Boltzmann equation in PET-MAD, on a structure that the potential relaxed and DFT didn't gives As1 Cs3 Te3 (space group C2/c) (temperature: 300) a mean lattice thermal conductivity at 300 K by the Boltzmann equation in a learned potential of 0.19 W/(m K), a lattice thermal conductivity in its best direction at 300 K by the Boltzmann equation in a learned potential of 0.22 W/(m K), a lattice thermal conductivity in its worst direction at 300 K by the Boltzmann equation in a learned potential of 0.16 W/(m K), a ratio of the best direction's lattice thermal conductivity to the worst's at 300 K by the Boltzmann equation in a learned potential of 1.31, a mean lattice thermal conductivity with one isotope of each element at 300 K by the Boltzmann equation in a learned potential of 0.19 W/(m K) and a mean width of the phonons, as a share of their frequency, at 300 K by the Boltzmann equation in a learned potential of 7.22 %. Boltzmann equation in PET-OMat, on a structure that the potential relaxed and DFT didn't predicts that Hf1 O3 V1 (space group R-3) (temperature: 300) has a mean lattice thermal conductivity at 300 K by the Boltzmann equation in a learned potential of 10.71 W/(m K), a lattice thermal conductivity in its best direction at 300 K by the Boltzmann equation in a learned potential of 10.78 W/(m K), a lattice thermal conductivity in its worst direction at 300 K by the Boltzmann equation in a learned potential of 10.68 W/(m K), a ratio of the best direction's lattice thermal conductivity to the worst's at 300 K by the Boltzmann equation in a learned potential of 1.01, a mean lattice thermal conductivity with one isotope of each element at 300 K by the Boltzmann equation in a learned potential of 10.75 W/(m K) and a mean width of the phonons, as a share of their frequency, at 300 K by the Boltzmann equation in a learned potential of 1.60 %. Boltzmann equation in PET-MAD, on a structure that the potential relaxed and DFT didn't gives Co1 Cu1 Hf2 Sn2 (space group P-4m2) (temperature: 300) a mean lattice thermal conductivity at 300 K by the Boltzmann equation in a learned potential of 12.35 W/(m K), a lattice thermal conductivity in its best direction at 300 K by the Boltzmann equation in a learned potential of 13.31 W/(m K), a lattice thermal conductivity in its worst direction at 300 K by the Boltzmann equation in a learned potential of 10.43 W/(m K), a ratio of the best direction's lattice thermal conductivity to the worst's at 300 K by the Boltzmann equation in a learned potential of 1.28, a mean lattice thermal conductivity with one isotope of each element at 300 K by the Boltzmann equation in a learned potential of 12.57 W/(m K) and a mean width of the phonons, as a share of their frequency, at 300 K by the Boltzmann equation in a learned potential of 0.63 %. Boltzmann equation in PET-MAD, on a structure that the potential relaxed and DFT didn't predicts that chalcopyrite ZnGeN₂ (temperature: 300) has a mean lattice thermal conductivity at 300 K by the Boltzmann equation in a learned potential of 64.10 W/(m K), a lattice thermal conductivity in its best direction at 300 K by the Boltzmann equation in a learned potential of 67.41 W/(m K), a lattice thermal conductivity in its worst direction at 300 K by the Boltzmann equation in a learned potential of 62.44 W/(m K), a ratio of the best direction's lattice thermal conductivity to the worst's at 300 K by the Boltzmann equation in a learned potential of 1.08, a mean lattice thermal conductivity with one isotope of each element at 300 K by the Boltzmann equation in a learned potential of 70.67 W/(m K) and a mean width of the phonons, as a share of their frequency, at 300 K by the Boltzmann equation in a learned potential of 0.62 %. Boltzmann equation in PET-MAD, on a structure that the potential relaxed and DFT didn't gives YSiO (space group R-3m) (temperature: 300) a mean lattice thermal conductivity at 300 K by the Boltzmann equation in a learned potential of 10.23 W/(m K), a lattice thermal conductivity in its best direction at 300 K by the Boltzmann equation in a learned potential of 13.13 W/(m K), a lattice thermal conductivity in its worst direction at 300 K by the Boltzmann equation in a learned potential of 4.43 W/(m K), a ratio of the best direction's lattice thermal conductivity to the worst's at 300 K by the Boltzmann equation in a learned potential of 2.96, a mean lattice thermal conductivity with one isotope of each element at 300 K by the Boltzmann equation in a learned potential of 10.30 W/(m K) and a mean width of the phonons, as a share of their frequency, at 300 K by the Boltzmann equation in a learned potential of 1.31 %. Boltzmann equation in PET-MAD, on a structure that the potential relaxed and DFT didn't predicts that As1 Cu1 Li2 (space group F-43m) (temperature: 300) has a mean lattice thermal conductivity at 300 K by the Boltzmann equation in a learned potential of 2.81 W/(m K), a lattice thermal conductivity in its best direction at 300 K by the Boltzmann equation in a learned potential of 2.81 W/(m K), a lattice thermal conductivity in its worst direction at 300 K by the Boltzmann equation in a learned potential of 2.81 W/(m K), a ratio of the best direction's lattice thermal conductivity to the worst's at 300 K by the Boltzmann equation in a learned potential of 1.00, a mean lattice thermal conductivity with one isotope of each element at 300 K by the Boltzmann equation in a learned potential of 2.85 W/(m K) and a mean width of the phonons, as a share of their frequency, at 300 K by the Boltzmann equation in a learned potential of 3.21 %. Boltzmann equation in PET-MAD, on a structure that the potential relaxed and DFT didn't gives La2 O4 (space group C2/m) (temperature: 300) a mean lattice thermal conductivity at 300 K by the Boltzmann equation in a learned potential of 8.87 W/(m K), a lattice thermal conductivity in its best direction at 300 K by the Boltzmann equation in a learned potential of 10.39 W/(m K), a lattice thermal conductivity in its worst direction at 300 K by the Boltzmann equation in a learned potential of 6.41 W/(m K), a ratio of the best direction's lattice thermal conductivity to the worst's at 300 K by the Boltzmann equation in a learned potential of 1.62, a mean lattice thermal conductivity with one isotope of each element at 300 K by the Boltzmann equation in a learned potential of 8.88 W/(m K) and a mean width of the phonons, as a share of their frequency, at 300 K by the Boltzmann equation in a learned potential of 2.02 %. Boltzmann equation in PET-MAD, on a structure that the potential relaxed and DFT didn't gives Cs1 Ga1 O1 Rb2 S2 (space group P2₁/c) (temperature: 300) a mean lattice thermal conductivity at 300 K by the Boltzmann equation in a learned potential of 0.50 W/(m K), a lattice thermal conductivity in its best direction at 300 K by the Boltzmann equation in a learned potential of 0.56 W/(m K), a lattice thermal conductivity in its worst direction at 300 K by the Boltzmann equation in a learned potential of 0.43 W/(m K), a ratio of the best direction's lattice thermal conductivity to the worst's at 300 K by the Boltzmann equation in a learned potential of 1.32, a mean lattice thermal conductivity with one isotope of each element at 300 K by the Boltzmann equation in a learned potential of 0.50 W/(m K) and a mean width of the phonons, as a share of their frequency, at 300 K by the Boltzmann equation in a learned potential of 5.24 %. Boltzmann equation in PET-MAD, on a structure that the potential relaxed and DFT didn't gives ordered CsIn₀.₅Ga₀.₅Te₂ (space group C2/c) (temperature: 300) a mean lattice thermal conductivity at 300 K by the Boltzmann equation in a learned potential of 0.25 W/(m K), a lattice thermal conductivity in its best direction at 300 K by the Boltzmann equation in a learned potential of 0.29 W/(m K), a lattice thermal conductivity in its worst direction at 300 K by the Boltzmann equation in a learned potential of 0.17 W/(m K), a ratio of the best direction's lattice thermal conductivity to the worst's at 300 K by the Boltzmann equation in a learned potential of 1.68, a mean lattice thermal conductivity with one isotope of each element at 300 K by the Boltzmann equation in a learned potential of 0.25 W/(m K) and a mean width of the phonons, as a share of their frequency, at 300 K by the Boltzmann equation in a learned potential of 5.81 %. Boltzmann equation in PET-MAD, on a structure that the potential relaxed and DFT didn't gives As1 Sb1 Te3 (space group R3m) (temperature: 300) a mean lattice thermal conductivity at 300 K by the Boltzmann equation in a learned potential of 1.22 W/(m K), a lattice thermal conductivity in its best direction at 300 K by the Boltzmann equation in a learned potential of 1.61 W/(m K), a mean lattice thermal conductivity with one isotope of each element at 300 K by the Boltzmann equation in a learned potential of 1.22 W/(m K), a mean width of the phonons, as a share of their frequency, at 300 K by the Boltzmann equation in a learned potential of 5.90 %, a share of the lattice thermal conductivity that is tunnelling between modes at 300 K by the Boltzmann equation in a learned potential of 19.00 % and a share of the heat-carrying phonons' scattering that is by four-phonon collisions at 300 K by the Boltzmann equation in a learned potential of 9.0 %. Boltzmann equation in PET-MAD, on a structure that the potential relaxed and DFT didn't gives Be1 S3 Zn2 (space group Imm2) (temperature: 300) a mean lattice thermal conductivity at 300 K by the Boltzmann equation in a learned potential of 20.33 W/(m K), a lattice thermal conductivity in its best direction at 300 K by the Boltzmann equation in a learned potential of 24.68 W/(m K), a lattice thermal conductivity in its worst direction at 300 K by the Boltzmann equation in a learned potential of 17.28 W/(m K), a ratio of the best direction's lattice thermal conductivity to the worst's at 300 K by the Boltzmann equation in a learned potential of 1.43, a mean lattice thermal conductivity with one isotope of each element at 300 K by the Boltzmann equation in a learned potential of 21.80 W/(m K) and a mean width of the phonons, as a share of their frequency, at 300 K by the Boltzmann equation in a learned potential of 0.71 %. Experimentally, Bi2 Se3 (R-3m) has a thermal conductivity of 2.4 W/(m K) (298 K). Boltzmann equation in PET-MAD, on a structure that the potential relaxed and DFT didn't predicts that Bi2 Se3 (space group R-3m) (temperature: 300, grain: 50) has a mean lattice thermal conductivity at 300 K by the Boltzmann equation in a learned potential of 1.85 W/(m K), a lattice thermal conductivity in its best direction at 300 K by the Boltzmann equation in a learned potential of 2.39 W/(m K), a lattice thermal conductivity in its worst direction at 300 K by the Boltzmann equation in a learned potential of 0.77 W/(m K), a ratio of the best direction's lattice thermal conductivity to the worst's at 300 K by the Boltzmann equation in a learned potential of 3.08, a mean lattice thermal conductivity with one isotope of each element at 300 K by the Boltzmann equation in a learned potential of 1.86 W/(m K) and a mean width of the phonons, as a share of their frequency, at 300 K by the Boltzmann equation in a learned potential of 3.85 %. Boltzmann equation in PET-OMat, on a structure that the potential relaxed and DFT didn't predicts that ordered LiHf₀.₅Ti₀.₅RhGe₀.₅Si₀.₅ (space group R3m) (temperature: 300) has a mean lattice thermal conductivity at 300 K by the Boltzmann equation in a learned potential of 9.62 W/(m K), a lattice thermal conductivity in its best direction at 300 K by the Boltzmann equation in a learned potential of 10.26 W/(m K), a lattice thermal conductivity in its worst direction at 300 K by the Boltzmann equation in a learned potential of 8.35 W/(m K), a ratio of the best direction's lattice thermal conductivity to the worst's at 300 K by the Boltzmann equation in a learned potential of 1.23, a mean lattice thermal conductivity with one isotope of each element at 300 K by the Boltzmann equation in a learned potential of 9.76 W/(m K) and a mean width of the phonons, as a share of their frequency, at 300 K by the Boltzmann equation in a learned potential of 0.74 %. Boltzmann equation in PET-OMat, on a structure that the potential relaxed and DFT didn't gives Al1 B2 Gd1 O6 (space group R-3) (temperature: 300) a mean lattice thermal conductivity at 300 K by the Boltzmann equation in a learned potential of 6.49 W/(m K), a lattice thermal conductivity in its best direction at 300 K by the Boltzmann equation in a learned potential of 6.50 W/(m K), a lattice thermal conductivity in its worst direction at 300 K by the Boltzmann equation in a learned potential of 6.49 W/(m K), a ratio of the best direction's lattice thermal conductivity to the worst's at 300 K by the Boltzmann equation in a learned potential of 1.00, a mean lattice thermal conductivity with one isotope of each element at 300 K by the Boltzmann equation in a learned potential of 6.57 W/(m K) and a mean width of the phonons, as a share of their frequency, at 300 K by the Boltzmann equation in a learned potential of 1.97 %. Boltzmann equation in PET-MAD, on a structure that the potential relaxed and DFT didn't predicts that SrHf2Ti2NbCo5Sb6 (space group P3m1) (temperature: 300) has a mean lattice thermal conductivity at 300 K by the Boltzmann equation in a learned potential of 5.97 W/(m K), a lattice thermal conductivity in its best direction at 300 K by the Boltzmann equation in a learned potential of 7.15 W/(m K), a lattice thermal conductivity in its worst direction at 300 K by the Boltzmann equation in a learned potential of 3.62 W/(m K), a ratio of the best direction's lattice thermal conductivity to the worst's at 300 K by the Boltzmann equation in a learned potential of 1.97, a mean lattice thermal conductivity with one isotope of each element at 300 K by the Boltzmann equation in a learned potential of 6.01 W/(m K) and a mean width of the phonons, as a share of their frequency, at 300 K by the Boltzmann equation in a learned potential of 0.60 %. Boltzmann equation in PET-MAD, on a structure that the potential relaxed and DFT didn't predicts that Cu1 O4 Pd3 (space group Pmna) (temperature: 300) has a mean lattice thermal conductivity at 300 K by the Boltzmann equation in a learned potential of 37.04 W/(m K), a lattice thermal conductivity in its best direction at 300 K by the Boltzmann equation in a learned potential of 41.50 W/(m K), a lattice thermal conductivity in its worst direction at 300 K by the Boltzmann equation in a learned potential of 31.31 W/(m K), a ratio of the best direction's lattice thermal conductivity to the worst's at 300 K by the Boltzmann equation in a learned potential of 1.33, a mean lattice thermal conductivity with one isotope of each element at 300 K by the Boltzmann equation in a learned potential of 39.35 W/(m K) and a mean width of the phonons, as a share of their frequency, at 300 K by the Boltzmann equation in a learned potential of 0.70 %.